First-principles data

Q: What does transition-state theory on rev-vdW-DF2//r²SCAN+rVV10 give for HfCl4 adsorbed on a full inhibitor layer of phenylphosphonic acid (bound by PhPO3H2 + OH* → PC6H6O3* + H2O; 3.4 per nm²), less one molecule per cell, on amorphous SiO$_2$ surface with an OH density of 4.1 nm⁻² (1.45 nm² cell, gas at 10 Pa) (remark: not checked against measurements; one patch of a glass that a learned potential made; the slab has a lower form; with estimated vibrations)?
A: The log10(θ) at adsorption-desorption equilibrium for the intact molecule, 250 °C, reactions ignored is 0.0.

Q: What does transition-state theory on optB88-vdW//r²SCAN+rVV10 give for H2O adsorbed on a full inhibitor layer of HCOOH (bound by HCOOH → CHO2* + ½ H2; 7.4 per nm²) on clean W(110) (1.48 nm² cell, gas at 10 Pa) (remark: r2SCAN+rVV10 missed its lab check on layers' densities and losses)?
A: The log10(θ) at adsorption-desorption equilibrium for the intact molecule, 250 °C, reactions ignored is -6.3.

Q: What does transition-state theory on r²SCAN+rVV10 give for Si(NCO)4 adsorbed on a full inhibitor layer of butanethiol (bound by BuSH → C4H9S* + ½ H2; 6.1 per nm²), less one molecule per cell, on bare Cu(111) (1.48 nm² cell, gas at 10 Pa) (remark: not checked against measurements; with estimated vibrations)?
A: The log10(θ) at adsorption-desorption equilibrium for the intact molecule, 250 °C, reactions ignored is -7.4.

Task: estimate the transition-state theory on r²SCAN+rVV10 result for H2 adsorbed on a full inhibitor layer of methanesulfonic acid (bound by MeSO3H → CH3SO3* + ½ H2; 5.6 per nm²) on bare TiN(100) slab (1.78 nm² cell, gas at 10 Pa) (remark: this method missed its lab check on layers' densities and losses).
Answer: log10(θ) at adsorption-desorption equilibrium for the intact molecule, 250 °C, reactions ignored -7.7

Task: estimate the transition-state theory on rev-vdW-DF2//r²SCAN+rVV10 result for H2 adsorbed on amorphous Al$_2$O$_3$ at 7.2 OH·nm⁻² bearing the O-Ru(EtCp)* species left when Ru(EtCp)(dmpd) reacts with O-H* and loses its dmpd ligand as Hdmpd (1.11 nm² cell, gas at 10 Pa) (remark: not checked against measurements; a bond of the adsorbed molecule is much longer than in the gas; one patch of a glass that a learned potential made; the slab has a lower form).
Answer: log10(θ) at adsorption-desorption equilibrium for the intact molecule, 250 °C, reactions ignored -9.9

Task: estimate the transition-state theory on r²SCAN+rVV10 result for bis(ethylcyclopentadienyl)ruthenium adsorbed on a full inhibitor layer of aniline (bound by aniline → C6H6N* + H*; 1.7 per nm²) on clean, unfunctionalized surface of amorphous HfO$_2$ (1.19 nm² cell, gas at 10 Pa) (remark: not checked against measurements; crowded by its periodic images; one patch of a glass that a learned potential made; with estimated vibrations).
Answer: log10(θ) at adsorption-desorption equilibrium for the intact molecule, 250 °C, reactions ignored -5.3

Task: estimate the transition-state theory on r²SCAN+rVV10 result for tris(tert-butoxy)(hydroxy)silane adsorbed on a full inhibitor layer of aniline (bound by aniline → C6H6N* + ½ H2; 2.6 per nm²), less one molecule per cell, on clean Mo(110) (1.54 nm² cell, gas at 10 Pa) (remark: not checked against measurements; with estimated vibrations).
Answer: log10(θ) at adsorption-desorption equilibrium for the intact molecule, 250 °C, reactions ignored -2.6

Q: What does transition-state theory on optB88-vdW//r²SCAN+rVV10 give for dicarbonyl(cyclopentadienyl)cobalt adsorbed on a full inhibitor layer of acetic acid (bound by AcOH → C2H3O2* + ½ H2; 7.6 per nm²) on clean Ru(0001) (1.57 nm² cell, gas at 10 Pa) (remark: not checked against measurements; with estimated vibrations)?
A: The log10(θ) at adsorption-desorption equilibrium for the intact molecule, 250 °C, reactions ignored is -8.6.